CH₂ adsorbed on the MeCp-precovered Rh(111) surface (1.9 MeCp/nm²), surface cell area 1.57 nm² / RPBE//rev-vdW-DF2 (remark: the same calculation in rev-vdW-DF2 missed its lab check on clean surfaces; the clean surface's cell may differ in width) / ΔE_ads relative to the clean surface (positive = weaker adsorption) 0.07 eV
MoO₂I₂* on NH-precovered Mo(110), 10.7 NH nm⁻², surface cell area 1.12 nm² / rev-vdW-DF2 (remark: this method missed its lab check on clean surfaces; the layer rearranges into a higher form than its reference, and a lower one may exist; it may split as it lands) / ΔE_ads relative to the clean surface (positive = weaker adsorption) 3.28 eV
O-precovered Ru(0001) (5.9 O per nm²) with adsorbed N₂H₄, surface cell area 1.02 nm² / rev-vdW-DF2 (remark: this method missed its lab check on clean surfaces) / ΔE_ads relative to the clean surface (positive = weaker adsorption) -0.12 eV
HCO/Ir(211) precovered with hfac at a density of 1.6 nm⁻², 1.82 nm² cell, hfac: hexafluoroacetylacetonate / rev-vdW-DF2 (remark: this method missed its lab check on clean surfaces; the clean surface's cell may differ in width) / ΔE_ads relative to the clean surface (positive = weaker adsorption) -0.02 eV